Computed values

- BaPtF₅ (P1̄): DFT-r2SCAN magnetization M 0.00 μ_B/atom
- NaV2HO2 (P-3m1): DFT-r2SCAN magnetization M 0.00 μ_B/atom